Compound	Functional	Interfacial work of separation [J/m²]	Minimum distance across the interface d$_{min}$ [Å]	Φ(film) − Φ(substrate) [eV]
Cmcm TaB(010) on Fm-3m Au(111), fit 4	r²SCAN+rVV10	3.93	2.60	-1.04